Calculated properties

[r2SCAN+U] TaVO5 (No. 14): enthalpy of formation = -2.8 eV per atom
[r2SCAN] NdB2C (No. 166): mass density = 5.99 g cm⁻³, formation energy ΔEcp relative to the most competing phases = 28 meV per atom, DOS at the Fermi level = 0.24 per eV per atom
[r2SCAN with the coupling to phonons] Sc3AlB (No. 221), spin-orbit: if heavy: Sommerfeld constant from r2SCAN with any spin-orbit coupling correction included = 21.56 mJ/(mol K²)
[r2SCAN's bands fitted to HSE06's (with spin-orbit coupling)] Bi4CuRh4SnIr3Te3Se8 (No. 146), temperature: 600, bands: hse06, carriers: electrons, doping: 19: HSE06+SOC band gap of the bands used = 0.44 eV
[r2SCAN] Li6SnGe (No. 123): ρ(300 K) = 17 μΩ cm
[r2SCAN] La3Mg (No. 194): mass density = 5.40 g cm⁻³, formation energy ΔEcp relative to the most competing phases = 34 meV per atom, E_coh per atom = 3.42 eV per atom, DOS at the Fermi level = 1.28 per eV per atom
[optB86b-vdW] PbBi(OH)Te2·2H2O (No. 8): magnetic moment = 0.0 μB per atom
[r2SCAN] Ba2BiCdO6 (I4/m): mass density = 7.44 g cm⁻³, formation energy ΔEcp relative to the most competing phases = 63 meV per atom, E_coh per atom = 4.28 eV per atom, DOS at the Fermi level = 0.42 per eV per atom
[r2SCAN] NaDy3Mn4B16 (No. 6) (remark: 4f moments left out): site magnetic moment (max.) = 2.03 μB, saturation magnetization = 0.00 T, unsigned degree of spin polarisation at EF = 3 %, FM stabilisation energy against the most favourable competing order = -22 meV per magnetic atom
[r2SCAN] Ge3Se2 (P-3m1), (0001) surface: WF = 4.8 eV
[r2SCAN] LiTi2O4 (No. 44): reflectance difference between polarizations at 633 nm = 43 points, imaginary part of the interband dielectric function averaged over 800–2500 nm = 2.7, spectrally averaged (700–1350 nm) volume-normalised absorption of a small nanosphere in water = 19.4 μm² per μm³, spectrally averaged (400–700 nm) volume-normalised absorption of a small nanosphere in water = 7.4 μm² per μm³
[r2SCAN] Sb4Te5 (No. 164): vF (rms) = 9.27 10⁵ m/s, unscreened plasma frequency along a = 6.49 eV, plasma frequency for light polarized along b = 6.49 eV, c-axis plasma energy ħω_p = 5.02 eV